DFT results

r²SCAN+rVV10 gives the ligand transfer F* + HCOOH → HCOO* + HF, which hands HCOO to a top Zn atom (originally bonded to 4 F and 1 O) on fluorinated wurtzite ZnO(10-10), with 11.9 F per nm² (1.34 nm² cell) (remark: the surface is metastable, as it has a lower form) a length of the newly formed O-Zn bond in the product of 1.98 Å.